{"compound": "CdMnSe2", "space_group": "#8", "method": "DFT-r2SCAN", "a-axis lattice constant [angstrom]": 7.314, "length of lattice vector b [angstrom]": 4.256, "c-axis lattice parameter [angstrom]": 7.342}